First-principles data

Task: estimate the r²SCAN+rVV10 result for a free-standing HfO2 slab (parent phase: cubic Fm-3m, orientation: (100), cation layers: 4) (bare) (remark: not checked against measurements; the film left that phase as it relaxed, and what it became depends on the search).
Answer: spacing between cation layers 1 and 2 (counted from the surface, mean of both faces) 2.677 Å and spacing between cation layers 2 and 3 (counted from the surface, mean of both faces) 2.680 Å